DFT results

At the rVV10 level, Al2Nb2C3 [C2/m] (remark: doubtful: it includes the strain energy of another functional's geometry) shows an E_f of 0.01 eV per atom.

At the PBEsol level, In2V2O7 [C2/m] shows an E_f of -2.05 eV per atom.

At the LAK level, AlGa7Ge4O20 [P2] (remark: doubtful: it includes the strain energy of another functional's geometry) shows an E_f of -2.18 eV per atom.

At the PET-OMAD-S (machine-learned potential) level, HfTi3Ta4Si4 [Amm2] shows an E_f of -0.60 eV per atom.

According to HSE06, Ni2Cu3Al5 [Cm] (remark: doubtful: it includes the strain energy of another functional's geometry) has an E_f of -0.40 eV per atom.

At the PBEsol level, CdHgSe2 [Cm] shows an E_f of -0.38 eV per atom.

According to SevenNet-0 (machine-learned potential), Cd4HfSn3O12 [P-1] has an E_f of -1.73 eV per atom.

At the MS0 level, SnS2 [I-42d] shows an E_f of -0.36 eV per atom. As measured, SnS2 (P-3m1) has a formation enthalpy of -40 kcal/mol (298 K).

According to r2SCAN+rVV10, Ge2SbTe2Se [Pm] has an E_f of -0.04 eV per atom.

According to PBEsol, ZrAgAl [P-6m2] has an E_f of -0.34 eV per atom.

According to r2SCAN+SOC, Mg2Sc2Pt3 [R-3m] (remark: doubtful: it includes the strain energy of another functional's geometry) has an E_f of -1.06 eV per atom.

At the AM05 level, ScU3Co6Ge2 [P3m1] shows an E_f of -0.41 eV per atom.